DFT results

monoclinic Y2Se3 (yttrium(III) selenide) (C2/c, #15); r2SCAN; ΔH_f: -2.19 eV atom⁻¹
Nb4InGaB2 (P-6m2); r2SCAN; average DOS within approximately ±0.4 eV of the Fermi level: 0.312 states/eV per atom
Ti3Ge (Cmcm), (100) surface, 9.0 Å film; r2SCAN+SOC; work function Φ: 3.22 eV
monoclinic PdV2S2Se4 (C2/m, #12), neutral Pd on the S site, 27 atoms per supercell; r2SCAN+rVV10; average DOS within approximately ±0.4 eV of the Fermi level: 0.296 states/eV per atom
monoclinic SrCa2Cu9 (C2/m, #12), (100) surface, slab thickness = 4.2 Å; PBEsol; work function Φ: 3.31 eV
WMo9Ge4Si2 (P1), neutral Mo vacancy (site 5 of 8), 32-atom cell; r2SCAN; average DOS within approximately ±0.4 eV of the Fermi level: 0.564 states/eV per atom
rutile vanadium dioxide (P42/mnm, #136), (001) surface, slab thickness = 5.6 Å; r2SCAN; surface energy: 1.27 J m⁻²
orthorhombic La2Cu3Ge (Fmmm, #69); r2SCAN; unit cell dimension a: 8.013 Å; unit-cell parameter b: 8.658 Å; unit-cell edge length c: 14.88 Å
Cd4ZnSe2Te3 (Imm2), neutral Cd vacancy (site 3 of 4), 30-atom cell; HSE06; calculated widest DOS gap near the Fermi level E_F: 1.268 eV; calculated electronic gap between occupied and empty levels: 0.000 eV
tetragonal AuCu2SiS4 (I-42m, #121); HSE06 (remark: doubtful: the average over energy may be far from the value at the Fermi level itself, and can even change the other way); average DOS within approximately ±0.4 eV of the Fermi level: 0.390 states/eV per atom
trigonal Hf2ZrC2N (P-3m1, #164), neutral Zr on the Hf site, 24-atom host supercell, chemical potentials taken from the elemental phases; PBEsol; formation energy: 0.07 eV
LiNbO3-type ZnPbO3 (R3c, #161), neutral Pb vacancy, 40-atom host supercell, chemical potentials taken from the elemental phases; MACE-MPA-0 (machine-learned potential); formation energy: 6.81 eV
Mg2Cd3S5 (R-3m); PBEsol; ΔH_f: -0.92 eV atom⁻¹
monoclinic BaGaTaO5 (C2/c, #15), P-on-O substitution (site 1 of 3), site fraction 1/20; r2SCAN+D3(BJ)-ATM; M_tot per cell: 1 μB; maximum spin magnetic moment on a single atom: 0.523 μB
RuCuO4, (010) slab, t_film ≈ 9 Å, surface ∥ parent {100}_tet, N replacing the outermost O; r2SCAN; work function Φ: 6.17 eV
rhombohedral Ba4N2FBr (R-3m, #166), C-on-N substitution, site fraction 1/8; r2SCAN; M_tot per cell: 1 μB